{"formula": "orthorhombic V3Au5", "sg": "Amm2, No. 38", "case": "on the lattice of V3Ir5", "xc": "r²SCAN+D3(BJ)", "remark": "doubtful", "D(E) averaged from about 0.2 eV below to about 0.2 eV above EF [states/eV per atom]": 0.635, "electron spin polarization in an energy window around EF [%]": 31.77, "maximum local spin moment [Bohr magnetons]": 1.872}
{"formula": "orthorhombic Nb2PtAu", "sg": "Cmmm, No. 65", "xc": "HSE06 hybrid DFT", "D(E) averaged from about 0.2 eV below to about 0.2 eV above EF [states/eV per atom]": 0.460, "Fermi velocity averaged over the Fermi surface [10⁵ m/s]": 6.082}
{"formula": "trigonal InGaPSb", "sg": "P3m1, No. 156", "case": "on the lattice of InGaAsSb", "xc": "DFT-LDA", "D(E) averaged from about 0.2 eV below to about 0.2 eV above EF [states/eV per atom]": 0.159, "Fermi velocity averaged over the Fermi surface [10⁵ m/s]": 3.286}
{"formula": "Zr3O", "sg": "R-3c", "case": "on the lattice of Zr3N", "xc": "r2SCAN meta-GGA", "D(E) averaged from about 0.2 eV below to about 0.2 eV above EF [states/eV per atom]": 0.376}